Calculations on TiTaNbC3 (space group P3m1) (+1.5% biaxial strain in the (10-10) plane) with optB86b-vdW yield a density of states within about 0.2 eV of the Fermi level of 0.325 states/eV per atom.

Calculations on PbSi3C3Sn (space group P3m1) (+3% shear strain between [1-100] and [0001]) with rVV10 yield a density of states within about 0.2 eV of the Fermi level of 0.208 states/eV per atom, an energy relative to the unstrained cell of -0.692 meV/atom and a shear stress of -0.310 GPa.